compound	system	theory	average DOS within approximately ±0.2 eV of the Fermi level [states/eV per atom]	max. atomic spin moment m$_{s}$ [μB]
A15 vanadium-gallium	collinear AFM, moments changing sign from one (111) plane to the next	WC	1.901	0.001